At the PBEsol level, GeSi4C5 (P3m1) shows an average electron effective mass of 0.36 mₑ.
According to r2SCAN, Al$_7$AsInN$_5$P$_2$ (Pm) (-1% uniaxial strain parallel to [010]) has a softest optical mode frequency at q = 0 (negative if unstable) of 80.07 cm^-1.
According to r2SCAN, Br$_2$Cl$_4$Cs$_2$S (I4/mmm) (remark: without LO-TO splitting) has a highest Γ-point phonon frequency of 326 cm^-1.
According to r2SCAN, Cu$_2$GaO$_4$Sc (P$\bar{6}$m2) ((2,2) superlattice) has a κ$_l$,avg (300 K) of 14.31 W/m-K, a lattice thermal conductivity perpendicular to the c axis at 300 K of 11.91 W/m-K, a κ$_{ph}$ ∥ c at 300 K of 19.12 W/m-K and an average lattice thermal conductivity of the isotopically pure crystal at 300 K of 14.49 W/m-K.
According to r2SCAN+rVV10, HgSnSe (Cmme) (-2% biaxial strain in the (001) plane) has a unit-cell edge length a of 5.793 Å, a unit-cell parameter b of 5.886 Å, a c of 9.008 Å, a crystallographic density D$_x$ of 8.612 g cm⁻³, an average nearest-neighbor distance ⟨d$_{NN}$⟩ of 2.817 Å and a d$_{min}$(Hg–first shell) of 2.897 Å.
According to HSEsol, GaPW$_2$ (P4mm) has a bulk elastic modulus of 206 GPa.
According to PBEsol, Heusler Au$_2$InY has a softest optical mode frequency at q = 0 (negative if unstable) of 68.90 cm^-1, an electron-phonon coupling constant λ of 0.694 and an electron MFP at 300 K of 6.020 nm.
At the PBEsol level, potassium sulfite (P$\bar{3}$m1) shows an average high-frequency dielectric constant of 2.531, an orientationally averaged refractive index in the long-wavelength limit of 1.591 and a birefringence n$_∥$ − n$_⊥$ relative to the optic axis of -0.036.
At the MS-PBEl level, Ti2RhAl3 (P3m1) shows an enthalpy of formation of -0.35 eV per atom.
At the PBEsol level, Ag3SbO4 (P-43n) (remark: without LO-TO splitting) shows a highest Γ-point phonon frequency of 618 cm^-1.
At the LDA level, ordered Ga$_2$Te$_{1.5}$Se$_{1.5}$ (P1) (at 4 GPa) shows a theoretical minimum direct band gap of 0.958 eV.
According to PET-MAD-S 1.6 (machine-learned potential), SrZn2P4 (I4/mmm) has an atomic volume of 20.7 A^3/atom.